Computed values

According to r2SCAN, Hg3Zn2S5 in I-4m2 (-0.5% uniaxial strain along [001]) has a m_h* (harmonic average over directions) of 0.203 m0, an E_strain of 0.075 meV per atom and a tension-positive uniaxial stress of -0.190 GPa.